Formula & Space group & Functional & ΔE relative to P21/c [meV atom⁻¹] \\
\hline
HfO2 & Pca2_1 & revPBE & 32.57 \\